We ran harmonic transition-state theory on optB88-vdW//rev-vdW-DF2 on the reaction Mo(acac)3* → Mo(CH3C(O)CC(CH3)O)(acac)2* + H* on Mo(110) precovered with 6.8 NH per nm² (1.75 nm² cell, acac: acetylacetonate) (remark: the same calculation in rev-vdW-DF2 missed its lab check on clean surfaces' barriers; may be too fast, as any rise to the separated fragments isn't counted) and found that its log10 of the forward rate constant in s⁻¹ at 200 °C is 9.1, its log10 of the forward rate constant in s⁻¹ at 300 °C is 9.9, its log10 of the forward rate constant in s⁻¹ at 400 °C is 10.5 and its log10 of the reactive sticking probability at 300 °C, assuming no blocking by the layer is 0.0.

We ran r²SCAN+rVV10 on a surface O atom (bonded to H and 2 Sn; level with the adsorbate-free surface's top heavy atom) beside reacted acetylacetone (enol) (split into C5H7O2 (on Sn) and H (on O)) on bare rutile SnO2(110) (coverage 0.78 per nm²) (remark: other products may be lower) and found that its d(O–H) is 0.97 angstrom, its O-Sn bond length (min) is 2.12 angstrom and its O-Sn bond length (max) is 2.13 angstrom.

We ran r²SCAN ΔSCF on r²SCAN+rVV10 geometries on a C atom (bonded to 3 H and Al; one of 2 alike) of intact adsorbed AlMe2(OiPr) on (101) face of alpha-cristobalite (SiO2) bearing 4.9 fluorine atoms per square nanometer (surface concentration Γ = 0.61 nm⁻²) (remark: not checked against measurements) and found that its C 1s core-electron binding energy shift (ΔCEBE) relative to C attached to 3 H and Al in an isolated (CH3)2AlOCH(CH3)2 molecule is 0.01 eV, its initial-state part of the C 1s shift (relative to C bonded to 3 H and Al in gaseous AlMe2(OiPr)) is 0.73 eV and its final-state contribution to the C 1s core-level binding-energy shift relative to C bonded to 3 H and Al in gas-phase AlMe2(OiPr) is -0.72 eV.

When the reaction HCl(g) → Cl(surface) + 1/2 H2(g) on initially bare In0.5Ga0.5As(110), after adsorbing 11.0 Cl per nm² (1.46 nm² cell) is calculated with HSE06//r²SCAN+rVV10 (remark: r2SCAN+rVV10 missed its lab check on metals; a rebuilt layer, which a real surface needn't reach; the alloy is an ordered stand-in), the coverage-averaged reaction energy, 0 → this coverage is -0.49 eV.

When Pb(Si) in beta-trisilicon tetranitride [No. 176] (charge -1, spin 1/2, about Cs symmetry, nucleus: Si with 4 N at 1.66 to 1.77 Å, 3.08 Å from the atom with the most spin, mean of 2 alike) is calculated with HSE06 (remark: this charge is never the stable one; the isotropic part lacks core polarization), the ²⁹Si principal hyperfine coupling constant (smallest in magnitude) is 2.94 MHz, the middle principal silicon-29 HFC value by magnitude is 6.26 MHz and the largest-magnitude principal value of the ²⁹Si hyperfine tensor is 6.96 MHz.

When F⁻ attack on a Si(GeH3)(OH)2-GeH3 cluster representing SiGe with Si–Ge bond rupture in aqueous medium (4 additional explicit H₂O, etchant at 1 mol L⁻¹, associative reaction path) is calculated with B3LYP-D4/C-PCM (remark: this method missed its lab check; ωB97M-V's barriers for Ge and SiGe are far above those from measured etch rates), the Gibbs free energy increase at 25 °C between the two points that define the ωB97M-V barrier is 44.4 kJ/mol.

We ran r²SCAN-D4/SMD//B3LYP-D4 on the Sc-O bond-breaking reaction in aqueous etching of Sc silicate by the F⁻ ion (cluster model Sc(OH)2(H2O)-OSi(OH)3) (1 M etchant, 3 more waters treated explicitly, bond from the metal to the incoming group forms first) (remark: this method missed its lab check; includes the metal's uptake of water; the metal may hold too few waters; forms with a further bridge, which can be much lower, were left out) and found that its Gibbs free energy of the product complex relative to the separated reactants at 25 °C is -55.0 kJ/mol.

When an O atom (bonded to 1 In, 2 Ga and 1 Zn at 1.88 to 2.23 Å) in amorphous InGaZnO_x (In/Ga/Zn molar ratio 1/3/6) (pristine, quenched model 6) is calculated with HSE06 on r²SCAN geometries (remark: such values missed their lab check; a learned potential made the glass), the ¹⁷O quadrupole coupling constant (C_Q) is -1.67 MHz.

When Mg on Ir's site in amorphous Ir45Ta55 (mean over sites) is calculated with PBEsol on r²SCAN geometries (remark: not checked against measurements; a learned potential made the glass; only 1 site gave a value; sites were chosen for an easy hop of the host's atom), the ΔE‡ for the hop into a neighboring Ir vacancy is 0.88 eV.

When Au on Si's site next to interstitial O in diamond cubic Si [Fd-3m] (net spin 1 μB at charge 0 and 0 μB at charge -1) is calculated with r2SCAN (remark: such barriers missed their lab check, and real ones can be far lower), the ΔEb for electron capture, q = 0 (classical, from potential energy curves along the configuration coordinate) is 0.04 eV, the Marcus barrier for electron capture in charge state 0 is 0.04 eV and the hole capture barrier from Marcus theory (initial charge state -1) is 0.45 eV.

We ran B3LYP-D4/C-PCM on the third intermediate in the aqueous cleavage of the Si-N bond of Si(CH3)(NH2)2-NHSiH3 (a cluster model of SiCN) by HF2⁻ with NH4⁺ (3 further explicit waters, etchant at 1 mol/L, its parts already together, associative path; at this point: adduct) and found that its internuclear distance of the scissile Si–N bond to the leaving group is 1.838 angstrom.

When diffusion of the pair of substitutional Ge and a vacancy on Ru sites along the Σ3 (112)[1-10] symmetric tilt grain boundary in CsCl-type RuAl is calculated with RPBE (remark: not checked against measurements; the defect's lowest form includes an antisite, and might come apart), the point-defect segregation energy from bulk RuAl (negative if exothermic) is -1.00 eV.

We ran HSE06 on Ag(Ge) in diamond-cubic germanium (at the measured lattice, charge -2, spin 1/2, about Cs symmetry, nucleus: Ge with 4 Ge at 2.44 to 2.45 Å, 3.99 Å from the atom with the most spin, mean of 3 alike) (remark: probably depends on the cell's size; sensitive to the k-mesh; the isotropic part lacks core polarization) and found that its smallest-magnitude principal value of the ⁷³Ge hyperfine tensor is -5.47 MHz, its principal HFCC A(⁷³Ge), intermediate in magnitude is -5.63 MHz and its principal ⁷³Ge HFCC of greatest magnitude is -9.28 MHz.

We ran HISS on Sn_Si near the Si4O5N2/Si(001) interface (a-Si4O5N2 side, 1.2 Å from interface 2, local coordination 1 N + 3 O) (remark: one site in one model; shallow levels aren't counted; includes a wider rearrangement of the stack) and found that its thermodynamically stable charge state across the entire band gap of Si is 0.00 e.

When P(i) in zinc-blende gallium monophosphide [No. 216] (charge -1, C2 symmetry, local vibrational mode: the 4th highest of 4 found about its light atoms, in a phonon gap) is calculated with r2SCAN, the KE(defect P)/KE(mode) is 0.21, the squared amplitude of the mode's normalized mass-weighted eigenvector on one P atom 2.12 Å from the defect's P is 0.18, the fraction of the mode's kinetic energy on a Ga atom 2.24 Å from the defect's P atom is 0.11, the mode kinetic energy fraction on the larger contributor of 2 nearby Ga atoms is 0.10, the fraction of the mode's kinetic energy on a Ga atom 2.29 Å from the defect's P atom is 0.10 and the fraction of the mode's kinetic energy on a nearby Ga atom (smaller contribution of 2 such atoms) is 0.08.

When the gas-phase reaction SiCl(CH3)2(N(CH3)2) + HCl = SiCl2(CH3)(N(CH3)2) + CH4 is calculated with ωB97X-D3(BJ), the d(Si–Cl) of the new bond in the first product is 2.07 angstrom, the BO_Mayer(Si–Cl) of the new bond in product 1 is 1.16, the q_Si (Hirshfeld, product 1) is 0.39 e, the length of the newly formed H–C bond in the second product is 1.10 angstrom and the MBO(H–C) for the new bond in the second product is 1.00.

When an O atom (bonded to 2 In and 1 Ga; 3.89 Å from the defect) at an O vacancy (charge +2; the missing O was bonded to 2 In and 2 Ga; nearest metals Ga at 2.3 Å, In at 2.3 Å, Ga at 2.4 Å, In at 2.6 Å and Ga at 3.4 Å) in amorphous In-Ga-O with In:Ga = 3:1 is calculated with LAK on r²SCAN geometries (remark: such values missed their lab check; a learned potential made the glass; includes a lasting rearrangement of the glass), the ¹⁷O quadrupole coupling constant (C_Q) is 4.74 MHz.

When a Cl atom (bonded to Si, and to Hf of the surface; one of 2 alike) of intact adsorbed SiMeCl3 on OH-terminated amorphous HfO2 (6.7 OH nm⁻²) (surface concentration Γ = 0.84 nm⁻²) is calculated with PBEsol ΔSCF on r²SCAN+rVV10 geometries (remark: its lab check passed, but had no case like this; one small patch, and a learned potential made the glass; at best metastable, as a reacted form is lower; a bond of the surface opens), the binding energy Eb of the chlorine 2p3/2 level with respect to the vacuum level of the surface without adsorbates (calibrated to one measured line) is 203.40 eV.

When Rh interstitial in a-SiBCN with 8% H (q = 0, mean over supercells) is calculated with PBEsol on r²SCAN geometries (remark: not checked against measurements; the glass is a bond-switching model; the guest binds to a flaw of the glass in some cells; charge or spin leaves the guest in some cells; may be too low, as a lower state was found), the migration energy barrier to a distance of 10 Å, referenced to the lowest site is 3.13 eV.

When In on Ga's site next to S on O's site in β-Ga2O3 [C2/m] (charge +1, spin 1/2, on the O site with 3 Ga at a mean 1.91 Å and the Ga site with 6 O at a mean 2.00 Å, about C1 symmetry, nucleus: Ga with 6 O at 1.92 to 2.06 Å, 3.17 Å from the atom with the most spin) is calculated with r²SCAN on HSE06 geometries (remark: this charge is never the stable one), the CQ(⁶⁹Ga) is 9.76 MHz and the Voronoi spin population of the atom is -0.004 electrons.

We ran PBE0-D3(BJ)/SMD//B3LYP-D4 with no outer waters on the aqueous conversion of [Sn(HSO4)(SO4)(OH)(H2O)3] (octahedral, singlet, ligand bound by 2 sulfuryl O, protonated at sulfuryl O) to [Sn(SO4)2(H2O)4] (octahedral, singlet, ligand bound by 2 sulfuryl O) (balanced by liquid water; ligand, in any protonation state: sulfate) (remark: not checked against measurements) and found that its Gibbs energy change under standard-state conditions at 25 °C is 5.5 kJ/mol.

We ran PBEsol ΔSCF on r²SCAN+rVV10 geometries on a C atom (bonded to 3 H and O; one of 4 alike) of intact adsorbed Ti(OMe)4 on bare CoSi2(111), ending in a Si-Co-Si trilayer (coverage 0.91 per nm²) (remark: not checked against measurements) and found that its core-level C 1s binding-energy shift (relative to C bonded to 3 H and O in gaseous Ti(OMe)4, after adding the adsorbate-free surface's work function) is -0.21 eV.

When the reactant complex of the gas-phase protolysis Ru(CH3)Cp(CO)2 + HCOOH → Ru(HCOO)(CH3)(CO)2 + CpH (singlet) is calculated with PBE0-D3(BJ)//ωB97X-D3(BJ) (remark: not checked against measurements), the relative enthalpy at 298 K (vs. separated reactants) is -24.3 kJ/mol.

We ran r2SCAN on an O atom (bonded to 3 Ga at 1.89 to 1.95 Å) in amorphous In-Ga-O with In:Ga = 1:5 (pristine, quenched model 5) (remark: such values missed their lab check; a learned potential made the glass) and found that its ¹⁷O quadrupole coupling constant (C_Q) is 6.42 MHz and its η (EFG) is 0.12.